{"compound": "PtPdCl6", "space_group": "C2/m, no. 12", "method": "r2SCAN+rVV10 shifted to the HSE06 gap", "n_c(589 nm)": 2.69, "refractive index n along [010] at λ = 589 nm": 3.01, "index of refraction for 589 nm light polarized perpendicular to the bc-plane": 3.57}
{"compound": "Bi2CaTe4", "space_group": "R-3m, no. 166", "method": "r2SCAN+rVV10 shifted to the HSE06 gap", "RI at 589 nm (polarization ⊥ c)": 5.26, "n_c(589 nm)": 4.66}
{"compound": "CH5MnO4P", "space_group": "Pnma, no. 62", "method": "r2SCAN+rVV10 shifted to the HSE06 gap", "real part of the refractive index for E ∥ a at 589 nm": 1.58, "refractive index n along [010] at λ = 589 nm": 1.59, "n_c(589 nm)": 1.60}
{"compound": "TaMo2O8", "space_group": "Cm", "method": "r2SCAN+U shifted to the HSE06 gap", "n (λ = 589 nm, E at 26° to c)": 2.30, "index of refraction at 32° to the a-axis for a wavelength of 589 nm": 2.45, "refractive index n along [010] at λ = 589 nm": 2.46}
{"compound": "Y2PdTe3", "space_group": "Pnma", "method": "r2SCAN+rVV10 shifted to the HSE06 gap", "real part of the refractive index for E ∥ a at 589 nm": 4.39, "refractive index n along [010] at λ = 589 nm": 3.81, "n_c(589 nm)": 4.07}
{"compound": "Hf2SrBa2O7", "space_group": "I4/mmm, no. 139", "method": "r2SCAN shifted to the HSE06 gap", "RI at 589 nm (polarization ⊥ c)": 1.99, "n_c(589 nm)": 2.01}
{"compound": "SnBi2Se4", "space_group": "Cmcm, no. 63", "method": "r2SCAN shifted to the HSE06 gap with spin–orbit coupling", "real part of the refractive index for E ∥ a at 589 nm": 4.39, "refractive index n along [010] at λ = 589 nm": 4.89, "n_c(589 nm)": 4.48}
{"compound": "CaCsPSe4", "space_group": "P21/m, no. 11", "method": "r2SCAN+rVV10 shifted to the HSE06 gap", "n (λ = 589 nm, E at 41° to c)": 2.27, "refractive index n along [010] at λ = 589 nm": 2.37, "index of refraction at 22° to the a-axis for a wavelength of 589 nm": 2.39}
{"compound": "C30H8F10N4", "space_group": "P-1, no. 2", "method": "r2SCAN+rVV10 shifted to the HSE06 gap", "RI at 589 nm (vibration direction 25° from b)": 1.77, "n (λ = 589 nm, E at 18° to c)": 2.36, "index of refraction at 40° to the a-axis for a wavelength of 589 nm": 3.61}
{"compound": "LiFr2PS4", "space_group": "Fddd, no. 70", "method": "r2SCAN+rVV10 shifted to the HSE06 gap", "real part of the refractive index for E ∥ a at 589 nm": 2.01, "refractive index n along [010] at λ = 589 nm": 1.98, "n_c(589 nm)": 1.98}
{"compound": "CsTbMgTe3", "space_group": "Cmcm", "method": "r2SCAN+rVV10 shifted to the HSE06 gap", "real part of the refractive index for E ∥ a at 589 nm": 2.78, "refractive index n along [010] at λ = 589 nm": 2.51, "n_c(589 nm)": 2.69}
{"compound": "MoO3", "space_group": "Pnma", "method": "r2SCAN shifted to the HSE06 gap", "real part of the refractive index for E ∥ a at 589 nm": 2.56, "refractive index n along [010] at λ = 589 nm": 2.51, "n_c(589 nm)": 2.28, "expt.": "refractive index = 2.3"}
{"compound": "CrSi4O10", "space_group": "P-1, no. 2", "method": "r2SCAN+U shifted to the HSE06 gap", "index of refraction at 38° to the a-axis for a wavelength of 589 nm": 1.56, "RI at 589 nm (vibration direction 14° from b)": 1.58, "n (λ = 589 nm, E at 35° to c)": 1.61}
{"compound": "C10H10BrF6N2P", "space_group": "P21/c, no. 14", "method": "r2SCAN+rVV10 shifted to the HSE06 gap", "n (λ = 589 nm, E at 28° to c)": 1.53, "refractive index n along [010] at λ = 589 nm": 1.71, "index of refraction at 26° to the a-axis for a wavelength of 589 nm": 1.90}
{"compound": "SrTl2LiBr5", "space_group": "Cmc21, no. 36", "method": "r2SCAN shifted to the HSE06 gap with spin–orbit coupling", "real part of the refractive index for E ∥ a at 589 nm": 2.14, "refractive index n along [010] at λ = 589 nm": 2.08, "n_c(589 nm)": 2.06}
{"compound": "UTlO3F", "space_group": "P21/m, no. 11", "method": "r2SCAN shifted to the HSE06 gap", "n (λ = 589 nm, E at 56° to c)": 2.08, "refractive index n along [010] at λ = 589 nm": 2.11, "index of refraction at 19° to the a-axis for a wavelength of 589 nm": 2.22}
{"compound": "palmierite-type strontium orthovanadate", "method": "r2SCAN shifted to the HSE06 gap", "RI at 589 nm (polarization ⊥ c)": 1.98, "n_c(589 nm)": 2.01}
{"compound": "BiLa2K3S6", "space_group": "C2/m, no. 12", "method": "r2SCAN+rVV10 shifted to the HSE06 gap", "refractive index n for 589 nm light polarised normal to (001)": 2.32, "real part of the refractive index for E ∥ a at 589 nm": 2.52, "refractive index n along [010] at λ = 589 nm": 2.52}
{"compound": "VCaO3", "space_group": "C2/c, no. 15", "method": "r2SCAN+U shifted to the HSE06 gap", "refractive index at 589 nm nearly normal to the bc plane": 2.50, "n (λ = 589 nm, E at 3° to c)": 2.82, "refractive index n along [010] at λ = 589 nm": 2.95}
{"compound": "Mn3K4F12", "space_group": "I41/amd, no. 141", "method": "r2SCAN+U shifted to the HSE06 gap", "RI at 589 nm (polarization ⊥ c)": 1.49, "n_c(589 nm)": 1.68}
{"compound": "monoclinic rubidium dihydrogen orthophosphate", "space_group": "P21/m, no. 11", "method": "r2SCAN shifted to the HSE06 gap", "refractive index n along [010] at λ = 589 nm": 1.50, "n (λ = 589 nm, E at 9° to c)": 1.52, "refractive index at 589 nm nearly normal to the bc plane": 1.54, "expt.": "RbH2PO4 (I-42d): refractive index = 1.5434 (at 300 nm, in the basal plane)"}
{"compound": "AgH3F4", "space_group": "R-3c, no. 167", "method": "r2SCAN shifted to the HSE06 gap", "RI at 589 nm (polarization ⊥ c)": 1.48, "n_c(589 nm)": 1.45}
{"compound": "HfGeO4", "space_group": "I41/amd", "method": "r2SCAN shifted to the HSE06 gap", "RI at 589 nm (polarization ⊥ c)": 1.92, "n_c(589 nm)": 2.01}
{"compound": "C20H14N2O8", "space_group": "P-1, no. 2", "method": "r2SCAN+rVV10 shifted to the HSE06 gap", "index of refraction at 32° to the a-axis for a wavelength of 589 nm": 1.51, "RI at 589 nm (vibration direction 36° from b)": 2.04, "n (λ = 589 nm, E at 27° to c)": 2.36}
{"compound": "TlH3Se", "space_group": "P21/c, no. 14", "method": "r2SCAN+rVV10 shifted to the HSE06 gap", "refractive index n along [010] at λ = 589 nm": 2.46, "index of refraction at 7° to the a-axis for a wavelength of 589 nm": 2.47, "refractive index at 589 nm for light polarized nearly perpendicular to the ab plane": 2.59}
{"compound": "NaBiSe2O8", "space_group": "C2/m, no. 12", "method": "r2SCAN shifted to the HSE06 gap with spin–orbit coupling", "index of refraction at 12° to the a-axis for a wavelength of 589 nm": 1.87, "refractive index n along [010] at λ = 589 nm": 1.87, "n (λ = 589 nm, E at 12° to c)": 1.92}
{"compound": "CrFe2O5", "space_group": "C2/c, no. 15", "method": "r2SCAN+U shifted to the HSE06 gap", "refractive index n along [010] at λ = 589 nm": 2.89, "n (λ = 589 nm, E at 31° to c)": 3.07, "index of refraction at 53° to the a-axis for a wavelength of 589 nm": 3.40}
{"compound": "Cd2PdO4", "space_group": "Pbam", "method": "r2SCAN shifted to the HSE06 gap", "real part of the refractive index for E ∥ a at 589 nm": 2.76, "refractive index n along [010] at λ = 589 nm": 2.65, "n_c(589 nm)": 2.79}
{"compound": "C8H28Cu2N12O6S6", "space_group": "P-1, no. 2", "method": "r2SCAN+rVV10 shifted to the HSE06 gap", "index of refraction at 43° to the a-axis for a wavelength of 589 nm": 1.77, "RI at 589 nm (vibration direction 23° from b)": 1.84, "n (λ = 589 nm, E at 29° to c)": 1.88}
{"compound": "MgGdRbSe3", "space_group": "Cmcm, no. 63", "method": "r2SCAN+rVV10 shifted to the HSE06 gap", "real part of the refractive index for E ∥ a at 589 nm": 2.36, "refractive index n along [010] at λ = 589 nm": 2.22, "n_c(589 nm)": 2.32}
{"compound": "chalcopyrite magnesium silicon nitride", "method": "r2SCAN shifted to the HSE06 gap", "RI at 589 nm (polarization ⊥ c)": 2.01, "n_c(589 nm)": 2.07}
{"compound": "lithium tetraiodogallate (LiGaI4)", "space_group": "P21/c, no. 14", "method": "r2SCAN+rVV10 shifted to the HSE06 gap", "refractive index n along [010] at λ = 589 nm": 2.12, "n (λ = 589 nm, E at 38° to c)": 2.15, "index of refraction at 40° to the a-axis for a wavelength of 589 nm": 2.18}